[DFT (r2SCAN)] Ag2 Au3 Zn3(001) (#71): γ_surf = 1.04 J/m2
[DFT (r2SCAN)] CNAS (Ca3Al3NbSi2O14), (20-21) slab: γ_surf = 1.32 J/m2
[DFT (r2SCAN)] Co3 Ga1 Mn2(010) (#65): γ_surf = 1.85 J/m2
[DFT (r2SCAN)] As1 S3 Sc6(001) (#11): γ_surf = 1.18 J/m2
[DFT (r2SCAN)] In1 Zr3(20-21) (#194): γ_surf = 1.65 J/m2
[DFT (r2SCAN)] O5 Si1 V2(112) (#141): γ_surf = 1.55 J/m2
[DFT (r2SCAN)] Cd2 Mg1 Te4 Zn1(110) (#82): γ_surf = 0.31 J/m2
[DFT (r2SCAN)] Ca1 Cd7 O8(10-10) (#187): γ_surf = 0.84 J/m2
[DFT (r2SCAN)] B4 Gd1 Ta1(10-12) (#191): γ_surf = 2.45 J/m2
[DFT (r2SCAN)] PdAg (Pm-3m), (221) surface: γ_surf = 1.42 J/m2
[DFT (r2SCAN)] yttrium disilicate(001) (#11): γ_surf = 1.08 J/m2
[r²SCAN+rVV10] phosphorus oxybromide(100) (#62): γ_surf = 0.18 J/m2
[r²SCAN+rVV10] ordered In0.75Ga0.25Sb(110) (#215): γ_surf = 0.47 J/m2
[DFT (r2SCAN)] Al6 Mn6 Tm1(100) (#44): γ_surf = 1.58 J/m2
[DFT (r2SCAN)] TaRhP (Pnma), (012) surface: γ_surf = 1.87 J/m2
[r²SCAN+rVV10] anti-PbCl2-type cesium selenide(110): γ_surf = 0.30 J/m2